Within DFT-r2SCAN, tetragonal Ti4Nb3Al [P4/mmm, no. 123] (remark: With all its spins parallel, the crystal lies 20 meV per spin above this order in r2SCAN, which is far less than in the model. So its spins don't follow the model, and none of these values can be relied on) is found to have a mean atomic spin moment of titanium including its induced spin density of 1.08 μ_B.
orthorhombic K3GaCl6 [Cmc21, no. 36] was studied in r²SCAN+rVV10, where its ⟨V_Bader⟩(K) equals 21.6 Å³, its ⟨V_Bader⟩(Ga) equals 11.0 Å³ and its ⟨V_Bader⟩(Cl) equals 37.1 Å³.
Within DFT-r2SCAN, NaTl2F7 [R-3m] is found to have an ab-plane effective electron mass of 0.48 m_e and a m_e*[001] of 0.56 m_e.
Within DFT-r2SCAN, monoclinic Ca3AgGa3 [C2/m, no. 12] is found to have a lightness in the CIE L*a*b* color space of 80, a color coordinate a* of 0.00, a color parameter b* of 5 and a chroma in the CIE L*a*b* colour space of 5.
tetragonal FeNi2Rh9 [P4/mmm, no. 123] was studied in DFT-r2SCAN, where its volume per atom equals 13.3 Å³/atom.
Within DFT-r2SCAN, tetragonal LaRhGeF [P4/nmm, no. 129] is found to have a spectral reflectance R(λ) at 450 nm of 42 %, a spectral reflectance R(λ) at 550 nm of 47 %, a spectral reflectance R(λ) at 633 nm of 49 % and a spectral reflectance R(λ) at 650 nm of 50 %.
Within DFT-r2SCAN, tetragonal BaLa2FeS5 [I4/mcm, no. 140] is found to have a centroid of the occupied Fe 3d PDOS (E_VBM = 0) of -3.74 eV, a sulfur 3p occupation number per atom of 4.8 and a centroid of the occupied S 3p PDOS (E_VBM = 0) of -3.38 eV.
tetragonal V3Mn2Ru [P4/mmm, no. 123] was studied in DFT-r2SCAN, where its saturation magnetic polarisation J_s equals 0.007 T and its spin polarisation P(E_F) equals -5 %.
stibivanite-2O (VSb2O5) was studied in r²SCAN+U, where its spacing between the uppermost valence band and the next one of like spin equals 0.00 eV.
NaCeO(AsO4) [C2/c] was studied in DFT-r2SCAN, where its energy above the convex hull equals 38 meV atom⁻¹, its crystal binding energy relative to isolated atoms equals 5.16 eV atom⁻¹ and its crystal density equals 4.31 g/cm^3.
orthorhombic Ba2In5As5 [Pnma, no. 62] was studied in r²SCAN+rVV10, where its minimum In–As interatomic distance equals 2.67 Å and its minimum Ba–As interatomic distance equals 3.31 Å.
CaWSbO6 [C2/c] was studied in r²SCAN+U, where its electron effective mass m_n* (density of states) equals 3.6 m_e, its effective DOS N_c (T = 300 K) equals 1.7e+20 cm⁻³, its ΔE to next CB (same spin) equals 0.00 eV, its effective mass (holes) equals 8.1 m_e, its m*_DOS,h equals 6.2 m_e and its N_V (300 K) equals 3.9e+20 cm⁻³.
Within DFT-r2SCAN, tetragonal Ba2PtZn3Ga4 [P-4m2, no. 115] is found to have a crystal density of 7.20 g/cm^3.
hexagonal MgS [P63mc, no. 186] was studied in r²SCAN shifted to the HSE06 gap, where its refractive index in the long-wavelength limit equals 1.97, its ion-clamped dielectric constant equals 3.87, its RI at 589 nm equals 2.02, its birefringence Δn at long wavelengths equals 0.005, its optical anisotropy Δn (589 nm) equals 0.006 and its Abbe number equals 25. In experiments on MgS (B1, Fm-3m), the refractive index is 2.271 (at 589 nm). In experiments on MgS (rock salt, Fm-3m), the electronic permittivity is 5.1.
Within r²SCAN+rVV10, orthorhombic Tl2GaCl3 [Immm, no. 71] is found to have a formation energy per atom of -1.01 eV atom⁻¹.
tetragonal ordered Hf2.5Ti0.5Rh2 [P4/mmm, no. 123] was studied in DFT-r2SCAN, where its Fermi-level density of states g(E_F) in the presence of SOC equals 0.63 per eV per atom and its binding energy per atom relative to free atoms (SOC included) equals 6.31 eV atom⁻¹.